1. KLi2Sb [#38]: DFT (PBEsol) CBM effective mass 0.20 m0
2. AlCGd3 [#221], (001)-plane biaxial strain: -3.6%: DFT (PBEsol) frequency of the lowest Γ-point optical mode (negative values denote imaginary frequencies) -159.4 cm^-1